1. Ba₂CuTlO₅ in #123, +3% (001) biaxial strain, out-of-plane dimension fixed: PBE+D3 (remark: doubtful) D(E) averaged from about 0.2 eV below to about 0.2 eV above EF 0.667 states/eV per atom